[r2SCAN+rVV10] amorphous SiO2 with 4.1 OH/nm², reaction O-H* + Mo(MeCp)(CO)2(NO) → O-Mo(CO)2(NO)* + MeCpH (Mo(MeCp)(CO)2(NO) = dicarbonyl(methylcyclopentadienyl)(nitrosyl)molybdenum) at a full inhibitor layer of bis(dimethylamino)dimethylsilane (bound by SiMe2(NMe2)2 + H* → SiC4H12N* + C2H7N; 2.1 per nm²), less one molecule per cell,, 1.45 nm² cell (remark: not checked against measurements; a higher saddle may lie on the way; an unconfirmed saddle; one patch of a glass that a learned potential made; the reference layer relaxed to a lower form; the slab has a lower form): ΔE‡ relative to the separated reactants = 0.97 eV, ETS − EIS, with the adsorbed state as initial state (IS) = 1.74 eV, shift of the transition-state energy by the inhibitor, inhibited less uninhibited surface, each at its best site = 0.34 eV